r2SCAN run on Ti3Pd2In2 (R-3m) finished: magnetic moment on the palladium atom = 0.06 Bohr magnetons
r2SCAN run on LiPb2MnO6 (R3) finished: magnetic moment on the manganese atom = 2.34 Bohr magnetons
r2SCAN+rVV10 run on C14H14CuN2O6 (P-1) finished: magnetic moment on the copper atom = 0.67 Bohr magnetons
r2SCAN run on Np2BrF6 (C2/m) finished: magnetic moment on the neptunium atom = 3.03 Bohr magnetons, magnetic moment on the bromine atom = -0.05 Bohr magnetons